transition-state theory on HSE06-D3(BJ)//r2SCAN+rVV10 gives the reaction N-H* + Mo(NtBu)2(NMe2)2 → N-Mo(NtBu)(NHtBu)(NMe2)2* (Mo(NtBu)2(NMe2)2 = bis(tert-butylimido)bis(dimethylamido)molybdenum) on AlN(0001) slab in which three of every four top aluminum atoms carry NH₂ and the fourth carries NH₃ (1.00 nm² cell, gas at 10 Pa) (remark: r2SCAN+rVV10 missed its lab check on sticking probabilities; a lower path may exist; crowded by its periodic images; the polar slab has an unscreened field; the saddle may be that of another motion; with estimated vibrations) a base-10 logarithm of the unimolecular rate constant from the adsorbed state in s⁻¹ at 250 °C of -12.3.